Computed values

PaLuO4 [No. 123] by DFT (r2SCAN) → density 10.33 g/cm³, cohesive energy 7.62 eV/atom
RaSeS [No. 69] by r²SCAN+rVV10 → density 5.93 g/cm³, energy above competing phases 49 meV/atom, cohesive energy 4.02 eV/atom
Ag2Pt3Cs [No. 191] by DFT-PBE → density 12.25 g/cm³, cohesive energy 3.66 eV/atom, states at Fermi level 0.60 per eV per atom
alpha-UOF4 by r²SCAN+rVV10 → density 5.79 g/cm³, energy above competing phases 35 meV/atom, cohesive energy 5.52 eV/atom
Ru3SiP [No. 156] by DFT (r2SCAN) → density 8.69 g/cm³, cohesive energy 5.81 eV/atom, states at Fermi level 0.837 per eV per atom
Cu4SrBaO4 [No. 119] by DFT (r2SCAN) → density 5.79 g/cm³, energy above competing phases 24 meV/atom, cohesive energy 4.58 eV/atom
Zr3Mg2 [No. 164] by BEEF-vdW → density 4.57 g/cm³, states at Fermi level 1.01 per eV per atom
GaIrBa2 [No. 62] by DFT (r2SCAN) → density 7.01 g/cm³, cohesive energy 3.98 eV/atom, states at Fermi level 0.638 per eV per atom